Calculated properties

Formula  Space group  Functional  Volume [Å³/atom]
tetragonal Gd₂Pt₃AuGe₄  No. 115  r2SCAN  18.9
Dy2NiO4  Cmce  r²SCAN+U  12.1
trigonal Ni₅SiO₈  No. 162  r²SCAN+U  10.5
hexagonal Ti₂Co₃Al  No. 194  r2SCAN  12.8
monoclinic Ba₄PbBiO₈  No. 10  r2SCAN  18.2
monoclinic Ca₂Rh₂PdSi  No. 12  r2SCAN  17.4
tetragonal CoOs₂Ir₅  No. 129  r2SCAN  13.8
orthorhombic ThTi₂N₄  No. 19  r2SCAN  14.0